Computed values

## IrO(chd) adsorbed on Ir(211), chd: 1,3-cyclohexadiene
rev-vdW-DF2 results
shortest bond from adsorbate Ir to surface Ir: 2.60 angstrom
closest C(ads)–Ir(surf) contact: 2.15 angstrom
closest O(ads)–Ir(surf) contact: 2.03 angstrom
longest C-C bond length in the adsorbate: 1.53 angstrom
Ir–C bond length in the adsorbate: 2.17 angstrom
Ir–O bond length in the adsorbate: 1.90 angstrom